Calculated properties

At the r2SCAN ΔSCF on r2SCAN+rVV10 geometries level, an N atom (in C8H24N4Ta; bonded to 2 C and Ta) of the adsorbed product of the step Ta(NMe2)5 → Ta(NMe2)4* + NMe2* on Ru(0001) (clean surface) (coverage 0.99 per nm²) (remark: not checked against measurements; the product may have lower forms) shows an initial-state part of the N 1s shift (relative to N bonded to 2 C and Ta in gaseous Ta(NMe2)5, a mean over 5 such atoms, after adding the adsorbate-free surface's work function) of 2.04 eV.
According to PBEsol ΔSCF on HSE06 geometries, an N atom (bonded to 2 Al at 1.84 to 1.96 Å and 2 Ga at 1.90 to 1.91 Å; 4.6 Å from the defect's centre; 1.3 Å into the Al0.25Ga0.75N from the interface at the N face (000-1) of Al0.25Ga0.75N) at an N vacancy (charge +2; spin moment 1 μB; 5.8 Å into the Al0.25Ga0.75N from the interface at the N face (000-1) of Al0.25Ga0.75N) in a stack of Si<sub>3</sub>N<sub>4</sub> on polar Al<sub>0.25</sub>Ga<sub>0.75</sub>N surfaces (remark: atoms' shifts narrowly missed their lab check; one small model of the interface) has an initial-state term of ΔE<sub>B</sub>(N 1s) relative to the same atom in the defect-free model of 1.29 eV and a N 1s chemical shift due to final-state effects, relative to the same atom in the defect-free system of 0.14 eV.
At the r2SCAN ΔSCF on r2SCAN+rVV10 geometries level, an N atom (in NH3, which has no bond to the surface; bonded to 3 H; accepting an H bond from N, donating an H bond to N) of reacted NH2 (turned into NH3 (with H from the slab, with no bond to the surface)) on TiN(111) with a complete NH monolayer at the would-be N positions (coverage 1.08 per nm²) (remark: its lab check passed, but had no case like this; an idealized termination; other products may be lower) shows an initial-state contribution to the substrate-referenced nitrogen 1s binding-energy shift of -0.27 eV.
At the PBEsol ΔSCF on HSE06 geometries level, an N atom (bonded to 3 Ga at 1.84 to 1.87 Å; 2.0 Å from the defect's centre; 4.2 Å into the GaN from the interface at the Ga face (0001) of GaN) at a Ga vacancy (charge +2; spin moment 1 μB; 3.4 Å into the GaN from the interface at the Ga face (0001) of GaN) in a stack of Al<sub>2</sub>O<sub>3</sub> on (0001)-oriented GaN (remark: atoms' shifts narrowly missed their lab check; one small model of the interface; the glass has partly ordered; includes a wider rearrangement of the stack; atoms move off their sites; not converged with the cell's size) shows an initial-state term of ΔE<sub>B</sub>(N 1s) relative to the same atom in the defect-free model of -1.02 eV.
At the r2SCAN ΔSCF on r2SCAN+rVV10 geometries level, an N atom (bonded to C and W, and to Si of the surface) of intact adsorbed W(NtBu)2(NMe2)2 on pristine β-Si<sub>3</sub>N<sub>4</sub>(0001) (coverage 0.67 per nm²) (remark: not checked against measurements; the surface is metastable, as it has a lower form; partly dissociated, with a bond stretched by over 18%) shows an initial-state part of the N 1s shift (relative to N bonded to C and W in gaseous W(NtBu)2(NMe2)2) of 1.74 eV.